compound; case; functional; remark; result
product complex for the gas-phase protonolysis reaction Ir(CH₂CHCH₂)(CO)₃ + HCl → IrCl(CO)₃ + CH₃CHCH₂; singlet; ωB97X-D3(BJ); -; "distance between the H and C atoms that become bonded in the reaction 1.10 angstrom; H–C Mayer BO (bond made in the reaction) 0.97"
reactant complex of the gas-phase reaction Hf(CH3O)(MeCp)2(CH3) + B(OH)(OSiH3)2 → Hf(OB(OSiH3)2)(CH3O)(MeCp)(CH3) + MeCpH; "singlet; second reactant: a molecular model of boron's hydroxyl; surface modeled: silica; MeCpH: 1-methylcyclopentadiene"; ωB97X-D3(BJ); -; "distance between the H and C atoms that become bonded in the reaction 3.58 angstrom; H–C Mayer BO (bond made in the reaction) 0.00"
transition state for the protolysis reaction Rh(CH₂CHCH₂)₃ + (CH₃)₃CNH₂ → Rh((CH₃)₃CNH)(CH₂CHCH₂)₂ + CH₃CHCH₂ in the gas phase; singlet path; ωB97X-D3(BJ); -; "length of the developing hydrogen–carbon bond 1.29 angstrom; Mayer bond order of the forming H-C bond 0.67"
transition state of the gas-phase silylation Ru(EtCp)(dmpd) + SiH4 → Ru(SiH3)(dmpd) + EtCpH; "singlet path; EtCpH: 1-ethylcyclopentadiene, dmpd: 2,4-dimethylpentadienyl"; ωB97X-D3(BJ); -; "length of the developing hydrogen–carbon bond 1.69 angstrom; Mayer bond order of the forming H-C bond 0.31"
reactant complex of the gas-phase reaction Al(CH3CH(CH3)O)(CH3)2 + Si(OH)(CH3)(OSiH3)2 → Al(OSi(CH3)(OSiH3)2)(CH3CH(CH3)O)(CH3) + CH4; "singlet; second reactant: a molecular model of a silanol beside a methyl; surface modeled: a low-k organosilicate"; ωB97X-D3(BJ); -; "distance between the H and C atoms that become bonded in the reaction 2.84 angstrom; H–C Mayer BO (bond made in the reaction) 0.00"
transition state of the gas-phase reaction CoCp(CO)2 + Si(OH)4 → Co(OSi(OH)3)(CO)2 + CpH; "triplet path; second reactant: a molecular model of a silanol, in a model with no Si-H; surface modeled: silica"; ωB97X-D3(BJ); -; "length of the developing hydrogen–carbon bond 1.31 angstrom; Mayer bond order of the forming H-C bond 0.57"
transition state of the gas-phase silylation NiCp2 + SiH4 → Ni(SiH3)Cp + CpH; triplet path; ωB97X-D3(BJ); -; "length of the developing hydrogen–carbon bond 1.45 angstrom; Mayer bond order of the forming H-C bond 0.44"
the reactant complex of the gas-phase reaction Hf(N(CH3)2)3Cp + Si(NH2)4 → Hf(NHSi(NH2)3)(N(CH3)2)3 + CpH; "singlet; second reactant: a molecular model of an amino group; surface modeled: silicon nitride"; ωB97X-D3(BJ); -; "distance between the H and C atoms that become bonded in the reaction 3.13 angstrom; H–C Mayer BO (bond made in the reaction) 0.00"
the transition state of the gas-phase reaction Hf(CH3O)3Cp + B(OH)(OSiH3)2 → Hf(OB(OSiH3)2)(CH3O)3 + CpH; "singlet path; second reactant: a molecular model of boron's hydroxyl; surface modeled: silica"; ωB97X-D3(BJ); another of the model's groups binds in the highest saddle, which may lie too low; "length of the developing hydrogen–carbon bond 1.43 angstrom; Mayer bond order of the forming H-C bond 0.45"
reactant complex of the gas-phase protolysis Ir(C2H4)2Cp + HCOOH → Ir(C2H4)2(HCOO) + CpH; singlet; ωB97X-D3(BJ); -; "distance between the H and C atoms that become bonded in the reaction 2.73 angstrom; H–C Mayer BO (bond made in the reaction) 0.03"
transition state of the gas-phase reaction CoCp(CO)2 + Si(NH2)4 → Co(NHSi(NH2)3)(CO)2 + CpH; "singlet path; second reactant: a molecular model of an amino group; surface modeled: silicon nitride"; ωB97X-D3(BJ); another of the model's groups binds in the highest saddle, which may lie too low; "length of the developing hydrogen–carbon bond 1.36 angstrom; Mayer bond order of the forming H-C bond 0.57"
product complex of the gas-phase reaction Hf(CH3)2Cp2 + Si(NH2)4 → Hf(NHSi(NH2)3)(CH3)2Cp + CpH; "singlet; second reactant: a molecular model of an amino group; surface modeled: silicon nitride"; ωB97X-D3(BJ); -; "distance between the H and C atoms that become bonded in the reaction 1.10 angstrom; H–C Mayer BO (bond made in the reaction) 0.90"